Simulation summary

With r2SCAN+rVV10, we obtain for the reaction Hf(NMe2)4 → C8H23HfN4* + H* (by C-H scission; Hf(NMe2)4 = tetrakis(dimethylamido)hafnium) at a full inhibitor layer of butylphosphonic acid (bound by BuPO3H2 → PC4H10O3* + ½ H2; 5.7 per nm²), less one molecule per cell, on bare Ru(0001) surface (1.57 nm² periodic slab model) (remark: not checked against measurements; from a constrained structure, not a true saddle; the reference layer relaxed to a lower form) a TS energy relative to separated reactants of 3.39 eV, an activation energy from the adsorbed state of 4.03 eV and an inhibitor-induced shift in transition-state energy (inhibited minus uninhibited surface, each at its best site) of 6.96 eV.
With ωB97M-V//r2SCAN+rVV10, we obtain for the reaction Mo(CO)6 → MoC6O6(NH2)* (in which the surface's Si-N bond parts, with what it took from the surface in brackets) at a full inhibitor layer of butylamine (bound by BuNH2 → C4H11N*; 1.7 per nm²), less one molecule per cell, on amorphous Si₃N₄ film surface with NH₂ and NH site densities of 4.3 and 4.3 nm⁻², respectively (1.16 nm² periodic slab model) (remark: not checked against measurements; its edge-sharing tetrahedra may be unusually reactive; one patch of a glass that a learned potential made; the slab has a lower form) a TS energy relative to separated reactants of 0.82 eV, an activation energy from the adsorbed state of 1.50 eV, an inhibitor-induced shift in transition-state energy (inhibited minus uninhibited surface, each at its best site) of -0.34 eV and an E(adsorbed products) − E(separated reactants) of -0.62 eV.
Calculations on the reaction O-H* + Ru(tmm)(CO)3 → O-Ru(CO)3(tmm·H)* (Ru(tmm)(CO)3 = tricarbonyl(trimethylenemethane)ruthenium) at a full inhibitor layer of butanoic acid (bound by nPrCOOH + OH* → C4H7O2* + H2O; 3.4 per nm²) on a-SiO₂ slab with 4.1 surface OH per nm² (1.45 nm² periodic slab model) with HSE06-D3(BJ)//r2SCAN+rVV10 (remark: not checked against measurements; an unconfirmed saddle; one patch of a glass that a learned potential made; the slab has a lower form) yield a TS energy relative to separated reactants of 1.37 eV, an activation energy from the adsorbed state of 2.06 eV and an inhibitor-induced shift in transition-state energy (inhibited minus uninhibited surface, each at its best site) of 1.26 eV.
With HSE06-D3(BJ)//r2SCAN+rVV10, we obtain for the reaction O-H* + HfCpCl3 → O-HfCl3* + CpH (HfCpCl3 = trichloro(cyclopentadienyl)hafnium) on amorphous Al2O3 with 7.2 OH per nm² (1.11 nm² cell) (remark: r2SCAN+rVV10 missed its lab check on barriers; a higher saddle may lie on the way; one patch of a glass that a learned potential made; other bonds change too; the slab has a lower form) a TS energy relative to separated reactants of -0.76 eV.